DFT results

* ordered HfSb0.25As0.5P0.25 in P-6m2, no. 187, Pb_Sb, 1 in every 4 substituted: GGA-PBEsol density of states within about 0.4 eV of the Fermi level 0.326 states/eV per atom
* Ti2TlC in P63/mmc, Si substituting for C, 1 in 8: GGA-PBEsol density of states within about 0.4 eV of the Fermi level 0.423 states/eV per atom
* Cu3Ti5 in P4/mmm, no. 123, Nb_Ti (site 2 of 3), 1 in every 20 substituted: HSE density of states within about 0.4 eV of the Fermi level 0.565 states/eV per atom
* Ti5Ge3N in P6_3/mcm, no. 193: SG4 density of states within about 0.4 eV of the Fermi level 0.593 states/eV per atom
* Al2Cu3Y in Cmcm, no. 63, Cu_Al^0, simulation box of 24 atoms: GGA-PBEsol density of states within about 0.4 eV of the Fermi level 0.453 states/eV per atom
* Al6NiIrRu4 in P4mm, no. 99: HSEsol density of states within about 0.4 eV of the Fermi level 0.384 states/eV per atom
* SnAl3Ni4RuLa6 in P-6m2, no. 187, Ru_Ni^0 (12-fold site), simulation box of 30 atoms: r²SCAN (remark: doubtful: the average over energy may be far from the value at the Fermi level itself, and can even change the other way) density of states within about 0.4 eV of the Fermi level 0.837 states/eV per atom
* Pt2TaSe6 in P-3m1, no. 164, Nb_Ta, 1 in every 4 substituted: DFT-LDA density of states within about 0.4 eV of the Fermi level 0.297 states/eV per atom
* Hf3Zr2Ge3 in P63/mcm, In substituting for Ge, 1 in 12: rev-vdW-DF2 density of states within about 0.4 eV of the Fermi level 0.517 states/eV per atom
* VNi2Zn3 in P4/mmm: DFT-LDA density of states within about 0.4 eV of the Fermi level 0.633 states/eV per atom
* Ru5Mo2W in Fmm2, no. 42: r²SCAN density of states within about 0.4 eV of the Fermi level 0.792 states/eV per atom, shear modulus (Hill average) 147.7 GPa, Young's modulus (Hill average) 382.4 GPa, Poisson's ratio (Hill average) 0.295, longitudinal speed of sound in a polycrystal 6.303 km/s, transverse speed of sound in a polycrystal 3.400 km/s
* Hf4SiC2 in P2_1/m, no. 11, V_Si^0, simulation box of 28 atoms: r2SCAN+SOC density of states within about 0.4 eV of the Fermi level 0.435 states/eV per atom
* Cu2SrO3 in Pmmn, no. 59: vdW-DF2 density of states within about 0.4 eV of the Fermi level 0.304 states/eV per atom
* B20 AlPt, Ge_Al, 1 in every 16 substituted: r²SCAN density of states within about 0.4 eV of the Fermi level 0.113 states/eV per atom
* Al4Fe8U in C2/m, no. 12, Al_Fe^0 (site 2 of 2), simulation box of 26 atoms: LDA+SOC (remark: doubtful) density of states within about 0.4 eV of the Fermi level 1.109 states/eV per atom, net spin moment of the cell 19.16 μB, largest spin moment on one atom 1.951 μB, largest orbital moment on one atom, in size 0.630 μB
* Fe6GeSi in P4/mmm, Ru substituting for Fe (next to 8 Fe and 4 Ge), 1 in 24: GGA-PBEsol density of states within about 0.4 eV of the Fermi level 0.933 states/eV per atom, spin polarisation near the Fermi level -48.97 %, net spin moment of the cell 48.66 μB, largest spin moment on one atom 2.183 μB
* Al4NiIr2Ru in P4mm, no. 99: HSE density of states within about 0.4 eV of the Fermi level 0.163 states/eV per atom
* HfZr5Ga2O2 in Amm2: HSE density of states within about 0.4 eV of the Fermi level 0.409 states/eV per atom, energy of mixing from Zr3GaO and Hf3GaO in the Cmcm structure -1.594 meV/atom
* B20 nickel monosilicide, Ru_Si, 1 in every 16 substituted: r²SCAN density of states within about 0.4 eV of the Fermi level 0.345 states/eV per atom
* NiSr2SbO6 in Fm-3m, no. 225: SCAN density of states within about 0.4 eV of the Fermi level 0.153 states/eV per atom
* YPdAs2 in C2/m, neutral As vacancy (4-fold site), 32-atom cell: TM (remark: doubtful: the cells may differ in a second way, such as a distortion that only some of them made, so their differences needn't come from the stated change) density of states within about 0.4 eV of the Fermi level 0.614 states/eV per atom
* AuTlSe in C2/m, no. 12: WC density of states within about 0.4 eV of the Fermi level 0.116 states/eV per atom
* TaTi3Ge2Si6 in C222, no. 21, Ta_Ti^0 (next to 4 Ge and 6 Si), simulation box of 48 atoms: r²SCAN density of states within about 0.4 eV of the Fermi level 0.266 states/eV per atom
* SnCd3S2Te2 in Pmm2, no. 25: r²SCAN density of states within about 0.4 eV of the Fermi level 0.136 states/eV per atom